Q: What does PET-OMAD-S (machine-learned potential) give for GeSi7Sn4 (space group Pm, #6)?
A: The bulk modulus B is 64 GPa.